Crystal & Space group & System & Functional & Remark & Result \\
\hline
the fcc Cu(111) / 7 atomic planes of bcc Mo(110) / fcc Cu(111) junction & - & listed from the bottom up, matched at 10:8:10 surface cells, strained by up to 1.1%, each crystal's close-packed rows turned from the last one's by 6° then 6°, the two leads aligned & r²SCAN & an idealized interface & net Bader charge per unit area of the lower Cu -2.2 e/nm²; net Bader charge per unit area of the Mo 4.5 e/nm²; top Cu net Bader charge per unit interface area -2.2 e/nm² \\
the reaction NH3* + I* → NH2* + HI* on Ni-terminated δ-Ni2Si(100) (axes b < a < c) & - & - & harmonic transition-state theory on optB88-vdW//rev-vdW-DF2 & the same calculation in rev-vdW-DF2 missed its lab check on barriers & common logarithm of the rate constant of the forward reaction in s⁻¹ per site, at 200 °C and unit coverages -6.9; common logarithm of the rate constant of the forward reaction in s⁻¹ per site, at 300 °C and unit coverages -3.6; common logarithm of the rate constant of the forward reaction in s⁻¹ per site, at 400 °C and unit coverages -1.3; common logarithm of the rate constant of the back reaction in s⁻¹ per site, at 300 °C and unit coverages 9.9 \\
the reaction cyclo[C(CH2CH3)CH2CH2CH2CH]* → cyclo[C(CH2CH3)CH2CH2CHCH]* + H* on Ru(0001) & - & - & harmonic transition-state theory on RPBE//rev-vdW-DF2 & the reactant is unbound in this method, so this means little & log₁₀ of the forward rate constant k$_f$ (s⁻¹) at 200 °C 10.1; log₁₀ of the forward rate constant k$_f$ (s⁻¹) at 300 °C 10.6; log₁₀ of the forward rate constant k$_f$ (s⁻¹) at 400 °C 11.0 \\
restructured a-SiO$_2$ with F after substituting 2 F for each of 4.1 O atoms per nm² & - & simulation cell with a 1.45 nm² cross-section parallel to the surface & r²SCAN+rVV10 & a rebuilt layer, which a real surface needn't reach; one patch of a glass that a learned potential made & initial mean Bader charge of surface Si later bonded to 1 added F 3.36 e; average Bader charge on surface Si atoms with 1 added F, after surface modification 3.38 e; mean Si–O back-bond length before modification, for back bonds that stay intact, surface Si bonded to 1 of the added F 1.622 angstrom; final mean length of surviving Si–O back bonds at surface Si coordinated by 1 added F 1.608 angstrom \\
hydroxylated m-HfO$_2$($\bar{1}$11) surface (OH coverage: 2.3 nm⁻² terminal, 2.3 nm⁻² bridging) & - & band of the Si-N stretch of N bonded to two C, Hf and Si (mixed with the skeletal bend at N bonded to two C, Hf and Si; symmetric Si-C stretch of CH3 bonded to Si; one mode per cell) at the reacting site after the step O-H* + SiMe2(NMe2)2 → O-SiMe2(NMe2)* + HNMe2, cell covering 1.3 square nanometres & PBEsol & not checked against measurements; the product may have lower forms; rough, from few k-points & infrared band strength per cell, summed over the two in-plane axes 46 km/mol \\
bulk ZrF4 & C2/c & etch reaction ZrF4(s) + 2 HI(g) → ZrF2I2(g) + 2 HF(g) & rev-vdW-DF2//r²SCAN+rVV10 & only r2SCAN+rVV10 has a lab check's verdict & overall ΔE per removed atom 2.61 eV \\
HCl(ads) on Ir(111) & - & - & optB88-vdW//rev-vdW-DF2 & the same calculation in rev-vdW-DF2 missed its lab check & adsorption energy E$_{ads}$ (negative = bound) -0.28 eV \\
hydrogenated amorphous silicon nitride (a-SiN:H, 20 at.% H, Si$_{44}$N$_{62}$H$_{26}$ supercell) & - & reaction Si-N + CH3OH → Si-OCH3 + H-N of one molecule with one Si-N bond, a single typical 1.76 Å bond between the attacked Si (bound to 4 N) and the leaving N (bound to 3 Si, angles to the bond 120° and 122°) & PBE0-D3(BJ) on r²SCAN+rVV10 geometries & barely checked against measurements; the glass is a bond-switching model; other bonds change too; probably about 0.2 eV too low, to judge by coupled cluster on molecules; the highest of 2 saddles; the attacked bond doesn't fully break; a higher saddle may lie on the way & energy barrier relative to the most stable pre-reaction complex at the bond 2.51 eV \\
a rearranged form of fluorinated monoclinic ZrO2(-111), with F, after adsorbing 4.5 HF per nm² & - & 1.33 nm² cell & RPBE//r²SCAN+rVV10 & a rebuilt layer, which a real surface needn't reach & vacuum level offset between the modified and unmodified surfaces (modified minus unmodified), referenced to the bulk-like region of the slab -0.22 eV \\
3C-SiC & F-43m & Cl on C's site & HSE06 & - & charge-state transition level (3+/2+) referenced to the VBM 1.39 eV; charge-state transition level (3+/2+) under the CBM 0.83 eV; charge-state transition level (2+/+) referenced to the VBM 1.73 eV; charge-state transition level (2+/+) under the CBM 0.50 eV \\
amorphous ternary oxide containing indium and zinc in a mole ratio of 1 to 3 & - & O atom (bonded to 1 In and 3 Zn; 2.45 Å from the defect) at interstitial H (charge -1; as H on metal; nearest metals Zn at 1.7 Å, Zn at 1.7 Å, Zn at 2.5 Å, Zn at 2.7 Å and Zn at 2.8 Å) & LAK on r²SCAN geometries & such values missed their lab check; a learned potential made the glass; usually not the lowest form at this charge; the sign means little, as η is near 1 & ¹⁷O C_Q 2.67 MHz \\
amorphous ternary oxide containing indium and zinc in a mole ratio of 5 to 1 & - & In atom (neighbours O at 2.04, 2.10, 2.11 and 2.34 Å; H at 1.87 Å; nearest metal In at 3.36 Å; 1.87 Å from the defect) at interstitial H (charge -1; as H on metal; nearest metals In at 1.9 Å, In at 2.0 Å, In at 2.7 Å, In at 2.9 Å and In at 3.4 Å) & LAK on r²SCAN geometries & such values missed their lab check, which had only other elements; a learned potential made the glass; usually not the lowest form at this charge; includes a lasting rearrangement of the glass & ¹¹⁵In C_Q 78 MHz; η$_Q$ 0.41 \\